Task: estimate the DFT (r2SCAN) result for a (0001)-oriented Ti₃Mn₂Si₃ surface in No. 193.
Answer: work function Φ 4.03 eV

Q: What does DFT (r2SCAN) give for La2In3N5 in Cmc21?
A: The volume is 17.7 A^3/atom.